First-principles data

* trigonal SrAt2 (space group P-3m1), temperature: 300 K: r2SCAN+rVV10 median speed (heat carriers along the worst direction) 0.58 km/s, median lifetime (heat carriers along the worst direction) 19 ps
* rhombohedral CsPt2Se3 (space group R-3m), temperature: 600 K: r2SCAN+rVV10 median speed (heat carriers along the best direction) 1.2 km/s, median lifetime (heat carriers along the best direction) 6.4 ps
* monoclinic GeAsP (space group C2), temperature: 600 K: r2SCAN+rVV10 median speed (heat carriers along the best direction) 2.5 km/s, median lifetime (heat carriers along the best direction) 38 ps
* monoclinic ZnMnIn4S8 (space group Cm), temperature: 600 K: r2SCAN+rVV10 median speed (heat carriers along the best direction) 1.7 km/s, median lifetime (heat carriers along the best direction) 6.7 ps
* trigonal ordered MoSe1.5S0.5 (space group P3m1), temperature: 300 K: r2SCAN+rVV10 median speed (heat carriers along the best direction) 2.7 km/s, median lifetime (heat carriers along the best direction) 32 ps
* orthorhombic SrAl2Se2S2 (space group Cccm), temperature: 600 K: r2SCAN+rVV10 median speed (heat carriers along the best direction) 1.8 km/s, median lifetime (heat carriers along the best direction) 3.8 ps
* triclinic Rb4CuSi2O7 (space group P-1), temperature: 300 K: r2SCAN median speed (heat carriers along the best direction) 2.0 km/s, median lifetime (heat carriers along the best direction) 1.2 ps
* tetragonal KCeSe4 (space group P4/nbm), temperature: 300 K: r2SCAN+rVV10 median speed (heat carriers along the worst direction) 1.1 km/s, median lifetime (heat carriers along the worst direction) 11 ps